With RPBE on r2SCAN geometries, we obtain for Cd on Ni's site in Ni3Si in Pm-3m (remark: not checked against measurements) a Cd impurity formation energy, referenced to bulk Cd and bulk Ni of 2.04 eV.
With PBEsol on r2SCAN geometries, we obtain for Sb replacing N in dititanium nitride in #136 (rich limits set by the pure elements or spontaneous vacancies, ignoring other compounds) (remark: not checked against measurements) a dissolution energy of Sb from bulk Sb (Ti-rich) of 4.67 eV and a dissolution energy of Sb from bulk Sb (N-rich) of 9.09 eV.
With RPBE on r2SCAN geometries, we obtain for Y replacing Al in Ni$_2$Al$_3$ in #164 (the lowest of the inequivalent sites, rich limits set by the pure elements or spontaneous vacancies, ignoring other compounds) (remark: not checked against measurements) a dissolution energy of Y from bulk Y (Ni-rich) of 0.59 eV and a dissolution energy of Y from bulk Y (Al-rich) of 1.58 eV.
With PBEsol on r2SCAN geometries, we obtain for Rh replacing C in niobium carbide in #225 (remark: not checked against measurements; the ideal crystal is unstable in this method) a Rh impurity formation energy, referenced to bulk Rh and diamond of 3.45 eV.
Calculations on Ta replacing vanadium in divanadium nitride in #162 (rich limits set by the pure elements or spontaneous vacancies, ignoring other compounds) with RPBE on r2SCAN geometries (remark: not checked against measurements) yield a dissolution energy of Ta from bulk Ta (V-rich) of 0.43 eV and a dissolution energy of Ta from bulk Ta (N-rich) of -0.85 eV.
Calculations on an Bi atom inserted into amorphous Hf$_{41}$Si$_{11}$N$_{48}$ (relaxed from the largest voids, mean over sites) with RPBE on r2SCAN geometries (remark: not checked against measurements; a learned potential made the glass) yield a solution energy relative to bulk Bi of 2.18 eV.
Calculations on an additional Sb atom dissolved in a-SiC:H (42% H) (charge +1, Fermi level at mid-gap, mean over cells' lowest sites) with PBEsol on r2SCAN geometries (remark: not checked against measurements; the glass is a bond-switching model; the glass settled further in some cells) yield a solution energy relative to bulk Sb of 2.42 eV and an E$_{sol}$ vs. isolated Sb atom of -0.68 eV.
Calculations on Sc replacing Si in titanium disilicide in #70 (rich limits set by the pure elements or spontaneous vacancies, ignoring other compounds) with RPBE on r2SCAN geometries (remark: not checked against measurements) yield a dissolution energy of Sc from bulk Sc (Ti-rich) of 0.37 eV and a dissolution energy of Sc from bulk Sc (Si-rich) of 1.14 eV.
With r2SCAN+rVV10 on rescaled r2SCAN geometries, we obtain for interstitial O in tantalum disilicide in #180 (most stable site, O taken from H2O with release of H2) (remark: not checked against measurements) a solution energy without ZPE correction of 2.31 eV and a zero-point-corrected dissolution energy (zero-point term from r²SCAN) of 2.09 eV.
Calculations on an extra Ir atom in amorphous La2Hf2O7 (charge +2, Fermi level at mid-gap, mean over cells' lowest sites) with HSE06 on r2SCAN geometries (remark: not checked against measurements; a learned potential made the glass; the glass settled further in some cells) yield an E$_{sol}$ vs. isolated Ir atom of -3.81 eV.
With RPBE on rescaled r2SCAN geometries, we obtain for C bound to the Zr vacancy in zirconium disilicide in #63 (C next to 3 Si and 1 Zr, including the vacancy's formation, C taken from CH4 with release of H2, removed Zr referred to the pure element) (remark: not checked against measurements) a solution energy without ZPE correction of 6.27 eV and a zero-point-corrected dissolution energy (zero-point term from r²SCAN) of 5.74 eV.
Calculations on interstitial Pt in rhodium silicide in #62 with optB86b-vdW on r2SCAN geometries (remark: not checked against measurements; it pushes an atom of Rh off its site) yield a solution energy of Pt relative to bulk Pt of 2.53 eV.
With PBEsol on r2SCAN geometries, we obtain for interstitial Ag in niobium diboride in #191 (remark: not checked against measurements; it pushes an atom of B off its site) a solution energy of Ag relative to bulk Ag of 9.43 eV.
Calculations on an Ti atom inserted into amorphous Si$_3$N$_4$ (charge +4, Fermi level at mid-gap, mean over cells' lowest sites) with r2SCAN+rVV10 on r2SCAN geometries (remark: not checked against measurements; a learned potential made the glass; the guest binds to a flaw of the glass in some cells) yield a solution energy relative to bulk Ti of 2.98 eV and an E$_{sol}$ vs. isolated Ti atom of -1.90 eV.
With RPBE on r2SCAN geometries, we obtain for an Sn atom inserted into amorphous Ta$_{39}$Al$_{14}$N$_{47}$ (relaxed from the largest voids, mean over sites) (remark: not checked against measurements; a learned potential made the glass) a solution energy relative to bulk Sn of 2.56 eV.
With optB86b-vdW on r2SCAN geometries, we obtain for Ag replacing N in tantalum nitride in #189 (remark: not checked against measurements; may not be converged with the cell's size) an E$_{sol}$(Ag) vs. bulk Ag and N$_2$ of 10.18 eV.
With RPBE on r2SCAN geometries, we obtain for interstitial Co in hafnium diboride in #191 (remark: not checked against measurements; may not be converged with the cell's size; it pushes an atom of B off its site) a solution energy of Co relative to bulk Co of 6.27 eV.
With optB86b-vdW on r2SCAN geometries, we obtain for Pd replacing N in niobium nitride in #187 (remark: not checked against measurements) an E$_{sol}$(Pd) vs. bulk Pd and N$_2$ of 9.17 eV.
With r2SCAN, we obtain for He bound to the Ni vacancy in dinickel silicide in #62 (the lowest of the inequivalent Ni sites, He next to 5 Si and 8 Ni, including the vacancy's formation, He taken from He gas, removed Ni referred to the pure element) (remark: not checked against measurements) a solution energy without ZPE correction of 3.02 eV and a solution energy E$_{sol}$ including zero-point energy of 3.13 eV.
Calculations on Ag replacing N in Ti$_2$AlN in #194 with RPBE on r2SCAN geometries (remark: not checked against measurements) yield an E$_{sol}$(Ag) vs. bulk Ag and N$_2$ of 9.07 eV.
Calculations on Re replacing Al in Ti$_2$AlC in #194 with RPBE on r2SCAN geometries (remark: not checked against measurements) yield a Re impurity formation energy, referenced to bulk Re and bulk Al of 2.02 eV.
Calculations on one He atom in SiOₓ glass (x = 1.5, simulated as Si$_{44}$O$_{66}$) (at one cell's lowest site, centred 3.01 Å from the nearest atom of the undisturbed glass, closest contact He to O 3.02 Å) with PBE0-D3(BJ) on r2SCAN+rVV10 geometries (remark: not checked against measurements; the glass is a bond-switching model) yield a binding energy of the dissolved species in the host (free gas as zero, negative if bound) of -0.06 eV.
Calculations on interstitial Ge in Ti2CN in I41/amd (an ordered alloy) with RPBE on r2SCAN geometries (remark: not checked against measurements; it pushes an atom of N off its site) yield a solution energy of Ge relative to bulk Ge of 8.38 eV.
With RPBE on r2SCAN geometries, we obtain for Os replacing W in tungsten disilicide in #139 (rich limits set by the pure elements or spontaneous vacancies, ignoring other compounds) (remark: not checked against measurements; may not be converged with the cell's size) a dissolution energy of Os from bulk Os (W-rich) of 0.78 eV and a dissolution energy of Os from bulk Os (Si-rich) of -0.13 eV.
With PBEsol on r2SCAN geometries, we obtain for Sb replacing Co in cobalt disilicide in #225 (remark: not checked against measurements) a Sb impurity formation energy, referenced to bulk Sb and bulk Co of 4.04 eV.
Calculations on one Ar atom in Ta$_3$N$_5$ in the amorphous state (at one cell's lowest site, centred 2.13 Å from the nearest atom of the undisturbed glass, closest contact Ar to N 2.63 Å) with PBE0-D3(BJ) on r2SCAN+rVV10 geometries (remark: not checked against measurements; a learned potential made the glass) yield a binding energy of the dissolved species in the host (free gas as zero, negative if bound) of 1.30 eV.
Calculations on interstitial Ni in OH-containing a-SiO$_2$ at one OH group per six Si (charge 0, mean over cells' lowest sites) with r2SCAN (remark: not checked against measurements; the glass is a bond-switching model; the glass settled further in some cells) yield a solution energy relative to bulk Ni of 2.20 eV and an E$_{sol}$ vs. isolated Ni atom of -2.39 eV.
With PBE0-D3(BJ) on r2SCAN+rVV10 geometries, we obtain for one triplet O2 molecule in Nb$_2$O$_5$ in the amorphous state (at one cell's lowest site, centred 2.36 Å from the nearest atom of the undisturbed glass, closest contact O to O 2.69 Å) (remark: not checked against measurements; a learned potential made the glass; the search can miss sites where the gas takes an electron or reacts) a binding energy of the dissolved species in the host (free gas as zero, negative if bound) of 0.02 eV.
With r2SCAN, we obtain for an extra Rh atom in amorphous La2O3 (charge +3, Fermi level at mid-gap, mean over cells' lowest sites) (remark: not checked against measurements; a learned potential made the glass; the glass settled further in some cells) a solution energy relative to bulk Rh of 2.71 eV and an E$_{sol}$ vs. isolated Rh atom of -2.70 eV.
Calculations on Ti replacing Mo in Mo$_3$Al in #223 (rich limits set by the pure elements or spontaneous vacancies, ignoring other compounds) with RPBE on r2SCAN geometries (remark: not checked against measurements) yield a dissolution energy of Ti from bulk Ti (Mo-rich) of -0.36 eV and a dissolution energy of Ti from bulk Ti (Al-rich) of -0.66 eV.
With HSE06 on r2SCAN geometries, we obtain for an added Sn atom in a-SiBCN (8% H) (charge +4, Fermi level at mid-gap, mean over cells' lowest sites) (remark: not checked against measurements; the glass is a bond-switching model; the guest binds to a flaw of the glass in some cells; the glass settled further in some cells) an E$_{sol}$ vs. isolated Sn atom of 1.56 eV.
Calculations on Sn replacing Zr in zirconium diboride in #191 with PBEsol on r2SCAN geometries (remark: not checked against measurements; may not be converged with the cell's size) yield a Sn impurity formation energy, referenced to bulk Sn and bulk Zr of 6.50 eV.